DFT results

Task: estimate the r2SCAN+rVV10 result for HgGe2S4 (space group No. 87).
Answer: electron mass (in the ab plane) 0.66 m_e and electron mass (along c) 0.33 m_e

Q: What does r2SCAN+rVV10 give for Ag2SnTeSe2 (space group No. 36)?
A: The electron mass (along c) is 0.050 m_e, the electron mass (along b) is 0.064 m_e and the electron mass (along a) is 0.077 m_e.

Q: What does r2SCAN+rVV10 give for Tl3TcBr7 (space group Cm)?
A: The electron mass (at 8° from [101]) is 4.0 m_e, the electron mass (along b) is 6.9 m_e and the electron mass (at 9° from [10−1]) is 9.1 m_e.

Q: What does r2SCAN+rVV10 give for MnSn2S3 (space group No. 62)?
A: The electron mass (along b) is 0.33 m_e, the electron mass (along a) is 0.35 m_e and the electron mass (along c) is 1.2 m_e.

Q: What does r2SCAN give for BaMo3O10 (space group No. 14)?
A: The electron mass (along b) is 0.72 m_e, the electron mass (at 16° from [101]) is 4.8 m_e and the electron mass (at 26° from [10−1]) is 19 m_e.

Q: What does r2SCAN give for LiTbS2 (space group No. 166)?
A: The electron mass (in the ab plane) is 0.44 m_e and the electron mass (along c) is 0.54 m_e.

Q: What does r2SCAN+rVV10 give for Cs4RbH5 (space group No. 166)?
A: The electron mass (in the ab plane) is 0.47 m_e and the electron mass (along c) is 0.57 m_e.

Task: estimate the r2SCAN result for La2SiO5 (space group C2/c).
Answer: electron mass (at 15° from a) 1.1 m_e, electron mass (at 15° from the normal to the ab plane) 1.4 m_e and electron mass (along b) 1.5 m_e

Q: What does r2SCAN+rVV10 give for K11Cd2Sb5 (space group No. 2)?
A: The electron mass (at 18° from the normal to the bc plane) is 0.16 m_e and the electron mass (across that direction) is 0.22 m_e.

Q: What does r2SCAN+rVV10 give for Rb2N2Se (space group C2/c)?
A: The electron mass (along b) is 1.4 m_e, the electron mass (at 8° from [101]) is 1.4 m_e and the electron mass (at 8° from [10−1]) is 1.9 m_e.

Q: What does r2SCAN give for CsMoO2(PO4) (space group Fddd)?
A: The electron mass (along a) is 3.3 m_e and the electron mass (along c) is 9.6 m_e.

Task: estimate the r2SCAN+U result for RaCoF6 (space group No. 2).
Answer: electron mass (at 11° from the normal to the ab plane) 39 m_e

Q: What does r2SCAN+rVV10 give for SnCl4·2H2O (space group No. 60)?
A: The electron mass (along c) is 0.54 m_e, the electron mass (along a) is 0.67 m_e and the electron mass (along b) is 1.0 m_e.

Task: estimate the r2SCAN+U+rVV10 result for Tl2MnBr3Cl (space group No. 71).
Answer: electron mass (along a) 0.33 m_e and electron mass (along b) 0.40 m_e

Q: What does r2SCAN give for Tl2ZrW3O12 (space group C2)?
A: The electron mass (at 19° from the normal to the ab plane) is 1.9 m_e, the electron mass (along b) is 2.0 m_e and the electron mass (at 19° from a) is 37 m_e.

Task: estimate the r2SCAN result for β-NaFeO2-type LiGaSe2.
Answer: electron mass (along c) 0.27 m_e, electron mass (along b) 0.32 m_e and electron mass (along a) 0.38 m_e

Q: What does r2SCAN give for Al3Np(BO3)4 (space group No. 5)?
A: The electron mass (at 5° from c) is 12 m_e and the electron mass (at 5° from the normal to the bc plane) is 45 m_e.

Task: estimate the r2SCAN result for Li2PuSbSe4 (space group No. 10).
Answer: electron mass (at 3° from [101]) 6.1 m_e, electron mass (along b) 13 m_e and electron mass (at 5° from [10−1]) 36 m_e

Q: What does r2SCAN give for 2H-YCuO2 (space group No. 194)?
A: The electron mass (in the ab plane) is 0.78 m_e and the electron mass (along c) is 0.94 m_e.

Q: What does r2SCAN+rVV10 give for CsPOS2 (space group No. 71)?
A: The electron mass (along a) is 0.61 m_e, the electron mass (along b) is 1.1 m_e and the electron mass (along c) is 3.0 m_e.

Q: What does r2SCAN give for BeO (space group No. 176)?
A: The electron mass (in the ab plane) is 0.67 m_e and the electron mass (along c) is 0.66 m_e.

Task: estimate the r2SCAN result for Sr4GeN4 (space group No. 14).
Answer: electron mass (along c) 0.28 m_e, electron mass (along b) 0.37 m_e and electron mass (normal to the bc plane) 0.39 m_e

Task: estimate the r2SCAN+rVV10 result for Fr2AuBr (space group No. 166).
Answer: electron mass (in the ab plane) 0.40 m_e and electron mass (along c) 0.34 m_e

Task: estimate the r2SCAN+U+rVV10 result for Al2TiCl8 (space group No. 15).
Answer: electron mass (along b) 19 m_e and electron mass (along a) 45 m_e